DFT results

Crystal  Space group  Case  Theory  Remark  Result
bare WC(0001), ending in W  -  reaction aniline → NHPh* + H* (by N-H scission), 10 Pa gas pressure, 0.88 nm² cell  transition-state theory on rev-vdW-DF2//r²SCAN+rVV10  this method missed its lab check on sticking probabilities; assumes that the H is carried off  log10 of net reaction events per site per second at 150 °C, disregarding competing reactions 4.2; log10 of net reaction events per site per second at 250 °C, disregarding competing reactions 4.4; log10 of net reaction events per site per second at 350 °C, disregarding competing reactions 4.3; log10 of net reaction events per site per second at 450 °C, disregarding competing reactions 4.3
a-SiO$_{2}$ (4.1 F/nm²)  -  B atom (in BCl2; bonded to 2 Cl, and to O of the surface) of reacted BCl3 (split into BCl2 (on O) and Cl (on Si)), surface concentration Γ = 0.69 nm⁻²  r²SCAN+rVV10  one small patch, and a learned potential made the glass; the surface is metastable, as it has a lower form; other products may be lower  smallest bonded B–Cl distance 1.74 Å; longest B–Cl bond length 1.77 Å; B(adsorbate)-O(surface) bond distance 1.34 Å; height h above the top non-H atom of the adsorbate-free slab 0.3 Å
gas-phase dissociative electron attachment e⁻ + Ni(MeCp)F → NiF⁻ + MeCp  -  -  ωB97M-V//ωB97X-D3(BJ)  not checked against measurements; a ground state's spin is unsure; an electronic state is unsure  reaction threshold energy from thermochemistry at 0 K 2.06 eV
SiO2 on Si(001) (model 4)  -  O atom (bonded to 1 Si at 1.53 Å; 0.0 Å from the defect's centre; 7.5 Å into the amorphous SiO2 from the interface) at an O dangling bond (backed by one Si) (charge -1; 7.5 Å into the amorphous SiO2 from the interface) in a stack  PBEsol ΔSCF on HSE06 geometries  atoms' shifts narrowly missed their lab check; one small model of the interface  O 1s chemical shift from the average binding energy in the bulk-like region of the amorphous SiO$_{2}$ in the absence of the defect -5.21 eV; initial-state component of the O 1s binding-energy shift, referenced to the average peak position inside the pristine a-SiO$_{2}$ -4.68 eV; core-hole screening part of the oxygen 1s XPS peak shift from the mean position inside the defect-free amorphous SiO$_{2}$ layer -0.53 eV
F-terminated m-HfO$_{2}$($\bar{1}$11) (18.3 F nm⁻²)  -  surface F atom (bonded to Hf; level with the surface's top heavy atom; one of 3 alike)  HSE06 ΔSCF on r²SCAN+rVV10 geometries  its lab check passed, but had no case like this; the surface is metastable, as it has a lower form  F 1s photoelectron peak position on a vacuum-referenced binding-energy scale calibrated with one experimental line 690.95 eV
aqueous [Cu(C2F3O2)(H2O)5]⁺  -  octahedral, doublet, ligand bound by 1 carboxyl O; ligand, in any protonation state: trifluoroacetate  ωB97M-V/SMD//B3LYP-D4 with no outer waters  -  HOMO energy -10.924 eV; ε$_{LUMO}$ (orbital may be diffuse) -0.921 eV; solvation free energy (continuum model) -381.4 kJ/mol; dipole moment μ about the centre of mass 22.35 D
isolated AlN(10$\bar{1}$0) slab of 6 cation planes built from the P6_3mc wurtzite phase  -  (2×1) surface cell of 31 Å², 1 NH$_{3}$ adsorbed per side  LDA on r²SCAN+rVV10 geometries  not checked against measurements  surface energy γ (mean of both faces, relative to the crystal and free NH3 at 0 K) 1.04 J/m^2; 0 K formation energy E$_{form}$ relative to wurtzite bulk (P63mc) and NH$_{3}$(g) 166.7 meV per cation; ΔE$_{ads}$ per NH$_{3}$ vs. the bare slab (exothermic if negative) -2.741 eV
Si(100)-(2×1), with one Cl on each dimer atom  -  etch step (*Si)GeCl3 + Cl(g) → *Si• + GeCl4(g) (Cl• breaking the last Ge-Si back bond, from the Ge side; once the site has reacted with 2 Cl2; Ge in place of the reacting Si atom), 1.18 nm² cell  transition-state theory on RPBE//r²SCAN+rVV10  r2SCAN+rVV10 missed its lab check on barriers; a lower path may exist; includes the strain of a crowded layer; semilocal DFT tends to lower or remove radicals' barriers; without the halogen atom's spin-orbit coupling  log10 of the reaction rate per free site (s⁻¹) from the gas at 1 Torr and 25 °C -1.6; log10 of the reaction rate per free site (s⁻¹) from the gas at 1 Torr and 250 °C 0.9; log10 of the reaction rate per free site (s⁻¹) from the gas at 1 Torr and 600 °C 2.3
(0001) face of ruthenium with 25% of its hcp hollows filled by oxygen in a 2×2 superstructure  -  O atom (bonded to H and C; donating an H bond to O) of intact adsorbed tBuCOOH, surface concentration Γ = 0.99 nm⁻²  PBEsol ΔSCF on r²SCAN+rVV10 geometries  its lab check passed, but had no case like this  O 1s core-level binding energy relative to E$_{F}$ (calibrated against one experimental peak) 533.15 eV
an isolated pair of neutral Ne and Zr atoms  -  lowest electronic state found, classical scattering by the repulsive part of the potential, by centre-of-mass energy  scalar-relativistic Hartree-Fock  not checked against measurements  transport cross-section σ$_{tr}$ at E = 100 eV 3.12 Å²; transport cross-section σ$_{tr}$ at E = 300 eV 1.78 Å²; transport cross-section σ$_{tr}$ at E = 1000 eV 0.899 Å²; transport cross-section σ$_{tr}$ at E = 3000 eV 0.408 Å²
fourth transition state in the aqueous cleavage of the Si-O bond of SiF3-OSiH3 (a cluster model of SiO2) by H2PO4⁻  -  3 further explicit waters, etchant at 1 mol/L, associative path; at this point: H transfer  ωB97M-V/SMD//B3LYP-D4  -  Si-O Wiberg bond order (bond to the leaving group) 0.44; net atomic charge of the silicon centre from intrinsic atomic orbitals 1.93 e; IAO charge q(O) of the leaving atom -0.93 e
amorphous InGaZnO4  -  O atom (bonded to 1 In, 1 Ga and 2 Zn; 3.09 Å from the defect) at an O vacancy (charge 0; the missing O was bonded to 2 Ga and 1 Zn; nearest metals Ga at 1.1 Å, Zn at 2.1 Å, Ga at 2.8 Å, Ga at 3.0 Å and Ga at 3.2 Å)  HSE06 on r²SCAN geometries  such values missed their lab check; a learned potential made the glass  oxygen-17 quadrupolar coupling C_Q 4.59 MHz
IrAl  Pm$\bar{3}$m, no. 221  free-standing (111) nanofilm (thickness 3.03 nm), 35 atomic layers, Al-terminated on both sides, T = 300 K, transport along [1$\bar{2}$1]  DFT-r2SCAN  not checked against measurements  ballistic conductance normalised to width 11.9 G₀/nm; ballistic conductance normalised to cross-sectional area 0.306 ×10¹⁵ S/m²; ballistic G/A as a fraction of the bulk value 0.991; σ/σ$_{bulk}$ in the constant relaxation time approximation with τ = τ$_{bulk}$ 0.806
gas-phase reaction AlMeF2 → AlF2 + Me  -  -  a collision-limit estimate on ωB97M-V//PBE0-D3(BJ)  not checked against measurements  log10 of an upper bound on the high-pressure rate constant in s⁻¹ at 200 °C -22.3; log10 of an upper bound on the high-pressure rate constant in s⁻¹ at 300 °C -15.3; log10 of an upper bound on the high-pressure rate constant in s⁻¹ at 400 °C -10.3
gas-phase reaction C6H5NH2 + cyclo[OSiH2OSiH2OSiH2OSiH2] → C6H5NHSiH2OSiH2OSiH2OSiH2OH  -  second reactant: a molecular model of a siloxane ring of four Si; surface modeled: silica  transition-state theory with Eckart tunneling on ωB97M-V//ωB97X-D3(BJ)  not checked against measurements  log₁₀[k$_{∞}$(100 °C)/(cm³ molec⁻¹ s⁻¹)] -33.3; log₁₀[k$_{∞}$(200 °C)/(cm³ molec⁻¹ s⁻¹)] -29.7; log₁₀[k$_{∞}$(300 °C)/(cm³ molec⁻¹ s⁻¹)] -27.3; log₁₀[k$_{∞}$(400 °C)/(cm³ molec⁻¹ s⁻¹)] -25.6
gaseous SiMe2(NHtBu)  -  name: (tert-butylamido)dimethylsilicon  binary-encounter-Bethe (BEB) theory on Hartree-Fock orbitals with an ωB97M-V threshold  not checked against measurements  total ionisation cross section σ$_{ion}$ for 8 eV electrons 0.363 Å²; total ionisation cross section σ$_{ion}$ for 10 eV electrons 0.782 Å²; total ionisation cross section σ$_{ion}$ for 12 eV electrons 1.32 Å²; total ionisation cross section σ$_{ion}$ for 15 eV electrons 2.95 Å²; total ionisation cross section σ$_{ion}$ for 20 eV electrons 7.82 Å²; total ionisation cross section σ$_{ion}$ for 30 eV electrons 15.0 Å²
adatom of S on free-standing monolayer MoS2 (2H) under 2% biaxial compression  -  -  r²SCAN+rVV10+SOC  such values missed their lab check  acceptor ionization energy (0/1−) 2.18 eV; E$_{CBM}$ - E(0/1−) -0.25 eV; (0/-1) transition level referenced to vacuum -3.85 eV
a (111) superlattice of perovskite SrTiO3 and SrSnO3  -  3 and 1 cation planes in turn, stress-free, space group C2/m, pseudocubic axes a ≤ b ≤ c  PBEsol on r²SCAN+rVV10 geometries  this method missed its lab check  optical dielectric constant ε$_{opt}$ (E ∥ a) 5.59; high-frequency dielectric constant along b 5.59; high-frequency dielectric constant along c 5.59
amorphous Si$_{3}$N$_{4}$, surface groups: 4.3 NH$_{2}$/nm² + 4.3 NH/nm²  -  reaction Mo(CO)6 → MoC6O6(NH2)* (in which the surface's Si-N bond parts, with what it took from the surface in brackets) at a full inhibitor layer of benzenethiol (bound by PhSH + NH2* → C6H5S* + NH3; 3.4 per nm²), 10 Pa gas pressure, 1.16 nm² cell  transition-state theory on HSE06-D3(BJ)//r²SCAN+rVV10  not checked against measurements; its edge-sharing tetrahedra may be unusually reactive; one patch of a glass that a learned potential made; the slab has a lower form; with estimated vibrations  log10 k$_{fwd}$ (k$_{fwd}$ in s⁻¹, adsorbed reactant) at 250 °C -16.5
the C54 TiSi2(001) / 7.7 O atoms per nm² / bcc Mo(110) junction  -  listed from the bottom up, matched at 4:11 surface cells, strained by up to 2%, each crystal's close-packed rows turned from the last one's by 13°, with a the shortest axis and c the longest  DFT-r2SCAN  an idealized interface; a lower structure may exist  net charge per unit area of the O from Bader analysis -11.3 e/nm²
cod adlayer on Cu(111)  -  1.41 nm² cell, cod: 1,5-cyclooctadiene  rev-vdW-DF2  at best metastable in rev-vdW-DF2  eΦ at an adsorbate coverage of 2.8 per nm² 3.96 eV; mean Bader charge per adsorbate at 2.8 per nm² -0.05 e; eΦ at an adsorbate coverage of 3.5 per nm² 3.50 eV; mean Bader charge per adsorbate at 3.5 per nm² -0.15 e
a-Al$_{2}$O$_{3}$ with 7.2 F/nm²  -  reaction Al* + F* + SiI4(g) → AlI* + SiFI3(g) at a top Al atom (originally bonded to 2 O and 2 F), cell area 1.11 nm²  HSE06-D3(BJ)//r²SCAN+rVV10  not checked against measurements; one patch of a glass that a learned potential made; the surface is metastable, as it has a lower form  energy change on ligand uptake -0.23 eV
second transition state in the aqueous cleavage of the Si-Si bond of Si(SiH3)F2-SiH3 (a cluster model of silicon) by HF  -  3 further explicit waters, etchant at 1 mol/L, associative path; at this point: Si-Si breaks and 2 H transfers  ωB97M-V/SMD//B3LYP-D4  -  Wiberg bond index of the Si–Si bond to the leaving group 0.07; net atomic charge of the silicon centre from intrinsic atomic orbitals 1.64 e; IAO charge q(Si) of the leaving atom -0.24 e
In-Ga-Zn oxide (amorphous, 3:1:2 metal atomic ratio)  -  O atom (bonded to 2 In and 1 Zn; to 3 In and 1 Zn without the defect; 3.02 Å from the defect) at interstitial H (charge -1; as a hydroxyl; nearest metals In at 2.6 Å, In at 2.6 Å, Ga at 2.7 Å, Zn at 2.8 Å and In at 3.1 Å)  DFT-r2SCAN  such values missed their lab check; a learned potential made the glass; it may ionize in a larger cell; metals trap two of the electrons, and in HSE06 such forms are almost never as stable as charge +1  oxygen-17 quadrupolar coupling C_Q 3.16 MHz; quadrupolar asymmetry parameter η$_{Q}$ 0.36
amorphous In-Ga-Zn oxide (In:Ga:Zn = 10:1:1)  -  defect-free, quenched sample 2  HSE06 ΔSCF on r²SCAN geometries  such values missed their lab check; a learned potential made the glass  shift in the average binding-energy separation (O 1s minus In 3d) with respect to crystalline In$_{2}$O$_{3}$ -0.17 eV; shift in the mean binding-energy separation (O 1s minus Ga 2p) with respect to crystalline β-Ga$_{2}$O$_{3}$ -0.54 eV; shift in the average binding-energy separation (O 1s minus Zn 2p) with respect to crystalline ZnO -0.58 eV
an isolated pair of neutral W and Hg atoms  -  lowest electronic state found, relative to the separate atoms  scalar-relativistic LDA  not checked against measurements  potential energy of interaction with the atoms 1 Å apart 324.1 eV; potential energy of interaction with the atoms 1.1 Å apart 203.5 eV
amorphous SiBCN with 8% H (modelled as Si28B24N54C8H10)  -  reaction B-C + H2 → B-H + H-C of one molecule with one B-C bond, at one 1.57 Å bond picked as typical, with the attacked B bonded to 2 N and 1 C, and the leaving C to 2 B and 2 Si at angles of 108°, 113° and 114° to the bond  r²SCAN+rVV10  the glass is a bond-switching model; other bonds change too; this glass's gap and easiest reactions may be those of defects  ZPE correction to the barrier measured from the separated reactants (free gas and empty glass) 0.17 eV
polar o-HfO$_{2}$ with 6.25% of the cations replaced by Gd and 1.56% of the O sites left vacant as compensation  -  (111) film, -2% biaxial strain, Hf$_{30}$Gd$_{2}$O$_{63}$ SQS cell, single domain, axis 1 = long axis, axis 3 ∥ P (fluorite reference)  r²SCAN+rVV10  not checked against measurements  C$_{44}$ 94 GPa; C$_{55}$ 92 GPa; C$_{66}$ 132 GPa
In-Ga-Zn oxide (amorphous, 1:1:4 metal atomic ratio)  -  Zn atom (bonded to 4 O; 3.56 Å from the defect) at an O vacancy holding one H (charge -1; as H on metal; the missing O was bonded to 4 Zn; nearest metals Zn at 1.1 Å, Zn at 1.6 Å, Zn at 2.2 Å, Zn at 3.2 Å and Zn at 3.3 Å)  LAK on r²SCAN geometries  such values missed their lab check; a learned potential made the glass; metals trap two of the electrons, and in HSE06 such forms are almost never as stable as charge +1; includes a lasting rearrangement of the glass; the sign means little, as η is near 1  zinc-67 quadrupolar coupling C_Q -13.4 MHz
gas-phase dissociation IrCp(C2H4)(CO) → IrCp(C2H4) + CO  -  -  r²SCAN-D4//ωB97X-D3(BJ)  not checked against measurements  bond dissociation energy at 0 K 2.95 eV
bixbyite In$_{2}$O$_{3}$  Ia$\bar{3}$, no. 206  P atom occupying an O lattice site (PO), charge +1, atom: In with 4 O at 2.09 to 2.18 Å and 1 P at 2.34 Å, 2.3 Å from the defect  PBEsol ΔSCF on r²SCAN geometries  such values missed their lab check, which had only other elements  ΔE$_{B}$(In 3d) relative to the same site in the perfect lattice 0.30 eV; In 3d core-level shift with respect to the site-averaged pristine bulk value 0.31 eV
iron-doped Hf$_{0.5}$Zr$_{0.5}$O$_{2}$, monoclinic P21/c polymorph, 12.5% cation-site substitution, 3.12% of O sites vacant as compensation  -  zero external stress, random alloy modelled by one Hf$_{14}$Zr$_{14}$Fe$_{4}$O$_{62}$ SQS  DFT (LDA)  not checked against measurements  pseudocubic short-axis length 5.058 Å; b$_{pc}$ (a$_{pc}$ ≤ b$_{pc}$ ≤ c$_{pc}$) 5.120 Å; largest pseudocubic lattice parameter 5.236 Å